Computed values

Nd₂O₄ (space group C2/m, No. 12) was studied in HSE06, where its ε_inf equals 3.80, its index of refraction equals 1.95, its double refraction equals 0.075, its sub-bandgap reflectance equals 0.104 and its clamped-ion polarisability equals 10.1 Å³ per formula unit.
rutile MgF2 (space group P42/mnm) (at 300 K) was studied in r2SCAN, where its median mean free path of heat carriers equals 16 nm, its median heat-carrier speed equals 3.9 km s⁻¹ and its median τph (heat carriers) equals 4.2 ps.
Within r2SCAN+U, MgMn₂O₈V₂ (space group Amm2, No. 38) is found to have an RMS atomic displacement (V, a axis, 298 K) of 0.087 Å, a √⟨u_b²⟩ of V at 298 K of 0.071 Å, a root mean square atomic displacement (V, ∥ c, 298 K) of 0.072 Å, an RMS atomic displacement (O, a axis, 298 K) of 0.101 Å, a √⟨u_b²⟩ of O at 298 K of 0.104 Å and a root mean square atomic displacement (O, ∥ c, 298 K) of 0.095 Å.
CaS₄Sn₃ (space group Pm, No. 6) was studied in r2SCAN+rVV10 and r2SCAN, where its highest electromechanical coupling k² in the thickness-shear mode equals 10.5 %, its largest thin-film piezoelectric coefficient e31,f equals 1.06 C/m2 and its energy harvesting figure of merit in the optimum orientation equals 2.9 GPa.